| Formula | Symmetry | Method | Minimum direct band gap in r2SCAN (starting point of the model) [eV] |
|---|---|---|---|
| CuMgInTe3 | C2221, orthorhombic | DFT-r2SCAN | 0.97 |
| nitrate of potash-IV | - | DFT-r2SCAN | 3.48 |
| Rb2Sn(OH)6 | R-3 | DFT-r2SCAN | 4.57 |